## Ru (P63/mmc), Al_Ru–P_Ru defect pair, 3.81 Å pair in a 96-site cell, parent sites 3.79 Å apart, 4 host atoms common to both first shells
PBEsol on rescaled r2SCAN geometries results
remark: the same calculation in r2SCAN missed its lab check on indium's pairs in Cu and Ag; the interaction reaches far, so further shells and periodic images may matter
binding energy E_b (positive values indicate an attractive interaction): -0.006 eV

## AlRu (Pm-3m), F-O complex (off-center substitutional F at the Ru site, interstitial O), CsCl type structure, 108-site supercell, 4.54 Å apart, sharing no host neighbours, F beside 2 Al, O beside 2 Al and 4 Ru
RPBE on rescaled r2SCAN geometries results
remark: not checked against measurements; may include binding to the vacancy beside F; may not be converged with the k-mesh
binding energy E_b (positive values indicate an attractive interaction): 0.012 eV

## Co (Fm-3m), Mn-F pair (Mn on Co's site and F off-centre on a vacant Co site), 108-site supercell, 4.25 Å apart, on lattice sites 3.51 Å apart, sharing no host neighbours, F beside 4 Co
r2SCAN results
remark: this method missed its lab check on indium's pairs in Cu and Ag; r2SCAN overstates cobalt's moment; may include binding to the vacancy beside F
binding energy E_b (positive values indicate an attractive interaction): -0.019 eV

## Li on free-standing pristine graphene under +2% biaxial strain (tensile)
r2SCAN+rVV10 results
remark: this method missed its lab check
−ΔE_ads at the most stable site, relative to the free atom: 1.58 eV
penetration transition-state energy vs. free atom: 5.09 eV
most favorable site energy measured from bulk lithium: 0.04 eV
energy of the penetration transition state referenced to bulk Li: 6.71 eV